First-principles data

Compound	Symmetry	System	Theory	Remark	Result	experiment
decomposition of adsorbed CH3C(C)O to adsorbed CH3CO and adsorbed atomic carbon on the Ni(111) surface	-	-	harmonic transition-state theory on r²SCAN+rVV10//rev-vdW-DF2	the same calculation in rev-vdW-DF2 missed its lab check on barriers	base-10 logarithm of the forward reaction rate constant in s⁻¹ at 200 °C 0.6; base-10 logarithm of the forward reaction rate constant in s⁻¹ at 300 °C 2.7; base-10 logarithm of the forward reaction rate constant in s⁻¹ at 400 °C 4.1; log10 k_b (s⁻¹ per site, unit coverages) at 300 °C 7.8	-
CF3 adsorbed on Si(100)-(2×1), with one H on each dimer atom	-	coverage 0.85 per nm², reacted: split into CF2 (on Si) and F (on Si), 1 C-F bond opened	rev-vdW-DF2//r²SCAN+rVV10	not checked against measurements; other products may be lower	adsorption energy of the reacted state relative to the gas-phase molecule (negative if exothermic) -1.61 eV	-
a-Al2O3 with a surface OH coverage of 7.2 per nm²	-	N,N-dimethylaniline adsorbed, supercell area of 1.11 nm²	ωB97M-V//r²SCAN+rVV10	not checked against measurements; one patch of a glass that a learned potential made; the slab has a lower form	E_ads of the molecule (negative = bound) -1.58 eV	-
Ir	-	-	PBEsol	not checked against measurements	electron-phonon coupling constant λ 0.398; λ_tr 0.443; logarithmically averaged phonon energy ħω_log 18.4 meV	electron–phonon coupling constant = 0.35 (fcc)
the reaction RuOF* → RuF* + O* on Ru(0001) precovered with 5.9 N per nm²	-	1.02 nm² cell	optB88-vdW//rev-vdW-DF2	this method puts whole depositions too far uphill	surface reaction energy ΔE, each adsorbate in its own cell -0.44 eV	-
AsOF2⁻ + F dissociation channel of isolated AsOF3⁻	-	-	ωB97M-V//ωB97X-D3(BJ)	not checked against measurements	0 K dissociation energy 2.33 eV	-
wurtzite GaN with Sc on 8.33% of the cation sites	-	(0001) film at -2% biaxial strain, one quasi-random Ga44Sc4N48 cell	LDA	not checked against measurements	thickness-mode electromechanical coupling coefficient kt² 1.2 %	-
amorphous InGaZnO4 cooled from the melt at 3 K/ps	-	In atom (neighbours O at 2.02, 2.03, 2.14, 2.26 and 2.61 Å; nearest metal Ga at 3.16 Å; 4.32 Å from the defect) at an O vacancy (charge +1; the missing O was bonded to 3 Ga; nearest metals Ga at 1.8 Å, Ga at 2.0 Å, Ga at 2.4 Å, Ga at 2.8 Å and Zn at 3.4 Å)	r2SCAN	a learned potential made the glass; this form is never the stable one in HSE06	spin-up minus spin-down s-electron count in the atomic PAW sphere -0.001 electrons; p-orbital spin population in the atom's PAW sphere -0.001 electrons; d-orbital spin population in the atom's PAW sphere 0.000 electrons	-
Mo (110), bare	-	reaction Ru(EtCp)2 → Ru(EtCp)* + EtCp* (Ru(EtCp)2 = bis(ethylcyclopentadienyl)ruthenium) at a full inhibitor layer of butanal (bound by butanal → C4H7O* + ½ H2; 5.9 per nm²), 1.54 nm² periodic slab, gas held at 10 Pa	transition-state theory on rev-vdW-DF2//r²SCAN+rVV10	not checked against measurements; a structure isn't fully relaxed; from a constrained structure, not a true saddle; its electronic state is in doubt; with estimated vibrations	log10(k/s⁻¹) from the adsorbed state at 250 °C -69.5	-
4H-SiC	-	N substitutional on C next to a vacant Si site, 4H polytype, charge -3, Cs symmetry, atom: the defect's N, with 3 Si as neighbours	r2SCAN	-	largest principal self-force constant with all other atoms frozen 30.8 eV/Å²; on-site IFC (intermediate axis, other atoms fixed) 30.2 eV/Å²; minimum principal value of the onsite force-constant tensor Φ_ii (all other atoms clamped) 10.5 eV/Å²	-
solid Os3(C5HF6N2)(CO)10H (C5HF6N2 has SMILES FC(F)(F)c1cc(C(F)(F)F)[n-]n1)	-	molecular crystal, SG P21/c, 4 f.u./primitive cell	rev-vdW-DF2	-	nearest F–O distance between neighboring molecules 2.85 Å; nearest Os–O distance between neighboring molecules 3.82 Å	-
Pt (111), bare	-	reaction [C6H6N]H* + Hf(NMe2)4 → [C6H6N]Hf(NMe2)3* + HNMe2 (Hf(NMe2)4 = tetrakis(dimethylamido)hafnium) at a full inhibitor layer of aniline (bound by aniline → aniline*; 1.8 per nm²), 1.67 nm² periodic slab, gas held at 10 Pa	transition-state theory on r²SCAN+rVV10	not checked against measurements; with estimated vibrations	log10 of the net turnover frequency in s⁻¹ at 150 °C, neglecting competing reactions 1.4; log10 of the net turnover frequency in s⁻¹ at 250 °C, neglecting competing reactions 0.0; log10 of the net turnover frequency in s⁻¹ at 350 °C, neglecting competing reactions -1.0	-
bare MgO(100)	-	surface O atom (bonded to 5 Mg, and to Si of the adsorbate; 0.1 Å above the adsorbate-free surface's top heavy atom) beside reacted trisilylamine (rearranged), coverage 0.71 per nm²	PBEsol ΔSCF on r²SCAN+rVV10 geometries	its lab check passed, but had no case like this; other products may be lower	O 1s BE (vs. E_vac of the adsorbate-free surface, one-point calibration to experiment) 534.37 eV; O 1s chemical shift referenced to the substrate's own O 1s line 0.33 eV	-
Nb	Im-3m	W on Nb's site next to a vacancy of Nb, in the lowest form on its migration path	PBEsol	a rival form or path lies close; this method missed its lab check	relaxation volume ΔV_rel -9.8 Å³	-
amorphous In-Ga-Zn-O (In:Ga:Zn = 1:2:1)	-	O atom (neighbours Ga at 1.89 Å (which has 4 O), Zn at 2.06 Å (4 O), In at 2.11 Å (5 O), In at 2.54 Å (6 O); 3.25 Å from the defect) at interstitial H (charge -1; as H on metal; nearest metals Zn at 1.5 Å, Ga at 2.1 Å, In at 3.3 Å, Zn at 3.4 Å and Ga at 3.5 Å)	LAK ΔSCF on r²SCAN geometries	not checked against measurements; a learned potential made the glass; usually not the lowest form at this charge; includes a lasting rearrangement of the glass; without the cell's charged background, about 0.2 eV higher per unit of positive charge	O 1s chemical shift in binding energy, referenced to the average of all O sites in the defect-free film 0.02 eV	-
Ce-doped tetragonal Hf0.25Zr0.75O2 (P42/nmc) with 6.25% of the cation sites substituted	-	zero external stress, random alloy modelled by one Zr23Hf7Ce2O64 SQS	HSE06	not checked against measurements	calculated VBM–CBM gap (counting any defect levels) 4.39 eV	-
gas-phase dissociative ionization e⁻ + CH2NHMe → MeN=CH2 + H⁺ + 2 e⁻	-	parent molecule: methylaminomethyl radical	r²SCAN-D4//ωB97X-D3(BJ)	not checked against measurements	0 K thermochemical threshold energy 15.26 eV	-
amorphous In-Ga-Zn-O (In:Ga:Zn = 1:1:4)	-	Zn atom (bonded to 5 O at 1.95 to 2.22 Å), pristine structure from quench run 2	HSE06 on r²SCAN geometries	such values missed their lab check; a learned potential made the glass	⁶⁷Zn NMR quadrupolar coupling parameter C_Q -11.5 MHz	-
(10-10)-oriented β-phase Si3N4 with 3 F in place of each of 1.5 N atoms per nm² of its originally bare surface	-	cell area 1.32 nm²	HSE06//r²SCAN+rVV10	a rebuilt layer, which a real surface needn't reach	E_VBM − E_vac for the upper half of the slab -7.17 eV; CBM of the slab's upper half vs. vacuum -2.77 eV	-
TiO2 in its rutile form	-	(111) thin film under 50% of the strain needed to match the IrO2 lattice, space group C2/m, parent rutile axes a ≤ b, single-domain state at 0 K, strain held fixed	LDA	the same calculation in r2SCAN+rVV10 missed its lab check; its symmetry isn't settled; undoped rutile TiO2 comes out much too soft	mean static relative permittivity 281; static out-of-plane permittivity 272; static k-value in the a direction 204; b-axis static k value 204; static permittivity parallel to the c axis 435	-
polar orthorhombic (Pca21) HfO2 with Ti on 12.5% of the cation sites	-	(111) film at 0% biaxial strain, one quasi-random Hf28Ti4O64 cell	r²SCAN+rVV10	-	ρ 9.914 g/cc; effective infrared-active mode frequency 292 cm-1	-
amorphous In-Ga-Zn-O (In:Ga:Zn = 4:1:1)	-	O atom (bonded to 3 In and 1 Zn at 1.94 to 2.28 Å), pristine structure from quench run 3	LAK on r²SCAN geometries	such values missed their lab check; a learned potential made the glass	nuclear quadrupole coupling constant C_Q of ¹⁷O 3.36 MHz	-
SiH on Rh(211)	-	A = 1.07 nm²	optB88-vdW//rev-vdW-DF2	at best metastable in rev-vdW-DF2	average formation energy per adsorbate at a coverage of 16.9 nm⁻², relative to gas-phase SiH4 and H2 -0.98 eV	-
gas-phase ligand-exchange reaction SnCl4 + AlI3 → SnCl3I + AlClI2	-	-	PBE0-D3(BJ) on a saddle from the learned potential OrbMol-v2	not checked against measurements; DFT didn't confirm this saddle	relative electronic energy ΔE of the singlet TS (separated reactants as zero) -45.6 kJ/mol	-
gaseous GaBr3(NH2Me)	-	-	PBE0-D3(BJ)	-	permanent dipole moment 6.10 D; HOMO energy level -7.92 eV; calculated frontier orbital energy gap 6.71 eV; zero-point energy (ZPE) 186.4 kJ/mol; S° at T = 298 K 441 J/(mol K); harmonic ν̃ of the most intense IR band 1060 cm-1	-
all-amorphous HfO2-on-In2O3 stack	-	O atom (bonded to 3 In at 2.05 to 2.12 Å; 4.1 Å into the amorphous In2O3 from the interface) in a stack	PBEsol ΔSCF on HSE06 geometries	atoms' shifts narrowly missed their lab check; one small model of the interface	O 1s CLS vs. mean BE inside a-In2O3 -0.76 eV; initial-state contribution to the O 1s core-level shift relative to the mean line inside the amorphous In2O3 -0.84 eV; final-state screening component of the O 1s XPS shift from the mean line in the bulk-like region of the amorphous In2O3 0.08 eV	-
clean cobalt (0001) versus OH-terminated amorphous SiO2 (4.1 OH/nm²)	-	initial uptake of MoOF4 with no inhibitor, precursor pressure of 10 Pa	transition-state theory on r²SCAN+rVV10 (no better than guessing on published processes)	this method missed its lab check on sticking probabilities; first steps on ideal surfaces, not a film's selectivity; one patch of a glass that a learned potential made; the slab has a lower form; this approach missed its lab check on selectivity; uptake on Co(0001) may be too high	log10 uptake rate on Co(0001) minus log10 uptake rate on SiO2 at 250 °C 0.0	-
polar orthorhombic (Pca21) ZrO2 with Sc on 6.25% of the cation sites and Nb on 6.25% of the cation sites	-	stress-free, one quasi-random Zr28Sc2Nb2O64 cell, uniform polarization reversal through the tetragonal structure	r²SCAN+rVV10	-	saddle-point volume per cation site 33.77 Å³; calculated VBM–CBM gap (at the transition state) 3.75 eV	-
Chevrel-phase Mo3Se4	-	r2SCAN-relaxed structure	LAK + Boltzmann transport with a constant relaxation time	the same calculation in r2SCAN missed its lab check on Hall coefficients for a constant mean free path	ordinary low-field Hall coefficient R_H for B ∥ a at 295 K (negative for electrons) 25.1 ×10⁻¹⁰ m³/C; low-field ordinary Hall coefficient R_H at 295 K for B ∥ c 46.1 ×10⁻¹⁰ m³/C; direction-averaged initial slope dρ_H/dB of the ordinary Hall resistivity at 295 K (negative if electron-like) 32.1 ×10⁻¹⁰ m³/C	-
gas-phase reaction SiEt2 → SiEt + Et	-	-	ωB97M(2)//PBE0-D3(BJ)	-	BDE at 298 K 299.4 kJ/mol	-
zinc blende Al0.67Sc0.33N with La on 12.5% of the cation sites	-	stress-free, one quasi-random Al26Sc16La6N48 cell	r2SCAN	the same calculation in HSE06 missed its lab check	calculated VBM–CBM gap (counting any defect levels) 2.51 eV	-
methylated amorphous SiO2 as a model for SiOCH, with 2.8 Si–CH3 nm⁻² and 1.4 OH nm⁻²	-	Si2Cl6 adsorbed, supercell area of 1.45 nm²	transition-state theory on ωB97M-V//r²SCAN+rVV10	not checked against measurements; one patch of a glass that a learned potential made; the slab may have a lower form	E_a(molecular desorption, 250 °C) in the Arrhenius rate law 0.48 eV; base-10 logarithm of the rate constant for desorption of the intact molecule in s⁻¹ at 150 °C 11.0; base-10 logarithm of the rate constant for desorption of the intact molecule in s⁻¹ at 250 °C 12.2; base-10 logarithm of the rate constant for desorption of the intact molecule in s⁻¹ at 350 °C 12.9	-